Calculated properties

Sr2GaNbO6 (I4/m), Sr vacancy, in the growth that favours it most by r2SCAN with HSE06 band edges (remark: further charges may be stable) -> formation energy (EF = Eg/2) 0.48 eV